Simulation summary

compound & symmetry & method & remark & formation energy [eV per atom] & observed \\
\hline
Fe7Rh4Ni3 & Pm & DFT (PBE) & doubtful: it includes the strain energy of another functional's geometry & -0.02 & - \\
NbWMoSi6 & Fmm2 & r2SCAN meta-GGA & - & -0.39 & - \\
ordered Zr0.8Hf0.2N & R-3m & r2SCAN meta-GGA & - & -1.99 & - \\
Al6O & R-3m & DFT (PBEsol) & - & -0.41 & - \\
TiYSc2O6 & R32 & MACE-MPA-0 (machine-learned potential) & - & -3.33 & - \\
Ta2O5 & Pmmn & vdW-DF2 & - & -3.21 & Ta2O5 (phase not stated): formation enthalpy = -2050 kJ/mol (298 K) \\
Y2Sc3N5 & Immm & DFT (PBEsol) & - & -1.96 & - \\
TiCo6Ge4Si2 & P-6m2 & DFT (PBEsol) & - & -0.47 & - \\
Pt2CuHg & Fm-3m & PET-MAD-S 1.6 (machine-learned potential) & - & 0.00 & - \\
InAuPdSn & P3m1 & DFT-LDA & doubtful: it includes the strain energy of another functional's geometry & -0.39 & - \\
Sr2CeWS6 & P4/mmm & SevenNet-0 (machine-learned potential) & - & -1.24 & - \\
ordered PtCoGe0.5Si1.5 & Pm & DFT (PBE) & doubtful: it includes the strain energy of another functional's geometry & -0.50 & - \\
Pb2BiTaO6 & P4/mmm & DFT (PBE) & - & -1.48 & - \\
WSeTe & P-3m1 & DFT-LDA & - & -0.32 & - \\
GaInO3 & Cm & DFT (PBEsol) & - & -1.72 & - \\
Sr2RuSnO6 & P4/mcc & DFT (PBEsol) & - & -2.08 & - \\